Computed values

| Crystal | Space group | Theory | Lowest optical phonon at the zone centre (negative if imaginary) [cm⁻¹] |
|---|---|---|---|
| CSi3 | P-4m2 | GFN1-xTB (tight binding) | 182.0 |